formula  space group  case  theory  remark  result
CN3VW3  Amm2  -  optPBE-vdW  -  calculated bandgap 0.00 eV
AuCuRb2Se2  C2/m  [100] axis strained uniaxially by +1%  r2SCAN  -  first-shell Au bond distance (max.) 2.625 angstrom; average strain perpendicular to the loading direction -0.295 %
Cs4Cu4Te3Se  Cm  -1.5% uniaxial strain along [100]  GW (G0W0@PBEsol)  -  calculated bandgap 2.45 eV
AuCoCuSn  P3m1  at 15 gigapascals  r2SCAN  -  atomic volume 15.3 Å³/atom
CCsN  Pmmn  -  LDA  -  calculated min. direct gap 4.899 eV
Ba2La4O9Sr  R3  -  r2SCAN  -  ΔE_f -3.30 eV per atom
Pd2Pt  P-3m1  biaxial ε_∥ = +3%, (0001) plane  PBEsol  -  near-Fermi-level density of states (DOS, window half-width ≈ 0.2 eV) 1.878 states/eV per atom; average band velocity magnitude at E_F 3.118 10⁵ m/s; strain energy 25.79 meV per atom; mean biaxial stress (tension positive) 8.966 GPa
Mn2NiRh3Sc2  Fmmm  -  PBEsol  -  ΔE_f -0.48 eV per atom
cubic CdO2  Pa-3  -1.2% biaxial strain in the (110) plane  PET-OMAD-S (machine-learned potential)  -  strain energy 1.789 meV per atom; mean biaxial stress (tension positive) -1.884 GPa
Cd5HgSTe5  P3m1  -  PBEsol  without LO-TO splitting  highest optical phonon frequency at Γ 265 cm^-1
Al2MgZn2  I4/mmm  -  MS-B86bl  -  ΔE_f -0.02 eV per atom
Al2As4Ga5Sb3  R3m  biaxial ε_∥ = -1%, (10-10) plane  HISS  -  calculated min. direct gap 0.613 eV; strain energy 2.413 meV per atom; mean biaxial stress (tension positive) -1.562 GPa
BaClO  C2/m  -  HSE06+D3  -  calculated bandgap 4.51 eV
BeS4TeZn4  R3m  [11-20] axis strained uniaxially by -1.2%  r2SCAN  -  atomic volume 20.1 Å³/atom
ordered AgPbBr0.5Cl2.5  Cm  -  HSEsol  -  Hill shear modulus 4.06 GPa; Young's modulus (Voigt–Reuss–Hill average) 11.34 GPa; frequency of the highest optical mode at Γ in the computed cell 223.7 cm^-1; mixing energy relative to AgPbBr3 and AgPbCl3 in the Pm structure -0.280 meV per atom; Hill-averaged Poisson ratio 0.397; polycrystalline P-wave velocity 2.274 km/s
CuGaPt2  Fmmm  -  r2SCAN+D3(BJ)-ATM  -  near-Fermi-level density of states (DOS, window half-width ≈ 0.4 eV) 0.236 states/eV per atom